| compound | system | functional | remark | quadrupole coupling C_Q of ⁷¹Ga [MHz] |
|---|---|---|---|---|
| amorphous In-Ga-Zn oxide (In:Ga:Zn = 2:1:3) | Ga atom (bonded to 5 O; 2.69 Å from the defect) at an O vacancy holding one H (charge +1; as H on metal; the missing O was bonded to 3 In; nearest metals In at 2.1 Å, In at 2.2 Å, In at 2.6 Å, Ga at 2.7 Å and Ga at 3.2 Å) | LAK on r2SCAN geometries | such values missed their lab check; a learned potential made the glass | 17.8 |